DFT results

## pristine Cu$_2$O(111), C atom (in CH3AlCl; bonded to 3 H and Al) of reacted AlMe2Cl (split into CH3AlCl (on Cu and O) and CH3O (with O from the slab, with no bond to the surface)), surface concentration Γ = 0.81 nm⁻²
HSE06 ΔSCF on r²SCAN+rVV10 geometries results
remark: not checked against measurements; another termination may be more stable; the surface is metastable, as it has a lower form; other products may be lower
C 1s core-level shift with respect to C bound to 3 H and Al in gaseous dimethylaluminum chloride: -0.80 eV

## Ti2AlN (P63/mmc), Rh migration by the vacancy mechanism, on Al's site, paired with a vacancy of Al
r2SCAN results
rhodium Bader net charge in the minimum-energy state: -2.27 e
m_Rh, lowest-energy state: 0.04 Bohr magnetons
defect relaxation volume in the ground state: -2.0 Å3
shortest Rh-Ti distance in the lowest-energy state: 2.77 Å
shortest Rh-Al distance in the lowest-energy state: 2.81 Å

## product complex (PC) for the ligand exchange SiHCl$_2$CH$_3$(g) + Al(CH$_3$)$_3$(g) → SiCl$_2$(CH$_3$)$_2$(g) + AlH(CH$_3$)$_2$(g), singlet spin state
ωB97M-V//ωB97X-D3(BJ) results
remark: not checked against measurements
ΔH_298 with respect to the isolated reactants: -51.7 kJ mol⁻¹

## hydroxylated monoclinic HfO$_2$(001) surface (7.6 bridging OH/nm²), N atom (in C4H12HfN2; bonded to 2 C and Hf) of the adsorbed product of the step O-H* + O-Hf(NMe2)3* → (O)2Hf(NMe2)2* + HNMe2 (earlier: Hf(NMe2)4 binds at O-H and loses NMe2 as HNMe2), surface concentration Γ = 0.95 nm⁻²
r²SCAN+rVV10 results
remark: the product may have lower forms
shortest N-C bond distance: 1.44 Å
distance from N to its farthest bonded C neighbor: 1.45 Å
internuclear distance of the nitrogen-hafnium bond: 2.04 Å
height h above the top non-H atom of the adsorbate-free slab: 2.8 Å

## single Co adatom on the Ru(0001) surface whose outermost layer is one-quarter Pb
PBEsol results
remark: a lower site may have been missed; the added element's arrangement is assumed
shortest distance to an Ru atom at the transition state of the lowest-barrier hop: 2.16 Å
height h at the TS of the most favorable hop, above the top atom of the clean surface: 1.09 Å
Bader charge at the saddle point for the most favorable hop: 0.08 e
absolute Hirshfeld spin moment of the adatom at the saddle point of the easiest hop: 1.50 Bohr magnetons

## hydroxylated (110) face of rutile SnO$_2$ with 4.7 terminal OH and 4.7 bridging OH per nm², reaction O-H* + SnBr4 → O-SnBr3* + HBr (first ligand exchange), 1.29 nm² surface cell
transition-state theory on rev-vdW-DF2//r²SCAN+rVV10 results
remark: r2SCAN+rVV10 missed its lab check on barriers; a lower path may exist; sensitive to the slab's thickness
log10(rate/s⁻¹) per free site from the gas at 1 Torr, 100 °C: -9.2
log10(rate/s⁻¹) per free site from the gas at 1 Torr, 200 °C: -7.3
log10(rate/s⁻¹) per free site from the gas at 1 Torr, 300 °C: -5.9
log10(rate/s⁻¹) per free site from the gas at 1 Torr, 400 °C: -5.0
log10 of the rate constant in s⁻¹ from the adsorbed state at 100 °C: -1.1
log10 of the rate constant in s⁻¹ from the adsorbed state at 200 °C: 1.9

## c-boron nitride, migration of the gold interstitial, path: the lowest for long-range travel, charge +1
r2SCAN results
remark: not checked against measurements
migration barrier at a hydrostatic volumetric strain of -1.5%: 3.918 eV
migration barrier at a hydrostatic volumetric strain of +1.5%: 3.721 eV
diffusion barrier with -2% equibiaxial strain applied in the (001) plane (most favourable orientation): 4.479 eV
diffusion barrier with +2% equibiaxial strain applied in the (001) plane (most favourable orientation): 3.734 eV
diffusion barrier for the most favourable orientation under uniaxial [110] loading, strain -1%: 3.754 eV
diffusion barrier for the most favourable orientation under uniaxial [110] loading, strain +1%: 3.669 eV

## initially clean amorphous Al$_2$O$_3$ after adsorption of 0.9 HBr/nm², 1.11 nm² surface cell
RPBE//r²SCAN+rVV10 results
remark: a rebuilt layer, which a real surface needn't reach; one patch of a glass that a learned potential made
vacuum potential energy step change from the unmodified surface, relative to the deep-slab potential: 0.31 eV